DFT results

Task: estimate the EAM (force field) result for FeCoPd2 (No. 119).
Answer: bulk modulus 189 GPa

Q: What does PET-MAD-S 1.6 (machine-learned potential) give for NaMgSb (No. 129) (fixed NaMgBi cell)?
A: The bulk modulus is 23 GPa.

Q: What does MACE-MPA-0 (machine-learned potential) give for ordered Ga3.5Al0.5NP3 (No. 160)?
A: The bulk modulus is 89 GPa.

Q: What does PET-MAD-S 1.6 (machine-learned potential) give for ZnTe (P6422)?
A: The bulk modulus is 54 GPa.
Measurements on ZnTe (zincblende, F-43m) find a bulk modulus of 51 GPa.

Q: What does PET-OMAD-S (machine-learned potential) give for Sc4InAlN6 (No. 8)?
A: The bulk modulus is 204 GPa.

Q: What does PET-OMat-S (machine-learned potential) give for Sc3CoBC3 (Cm)?
A: The bulk modulus is 164 GPa.

Task: estimate the SevenNet-l3i5 (machine-learned potential) result for ordered W0.5Mo0.5N (No. 26).
Answer: bulk modulus 332 GPa

Task: estimate the SevenNet-0 (machine-learned potential) result for SnGe2Si3N8 (Pm).
Answer: bulk modulus 177 GPa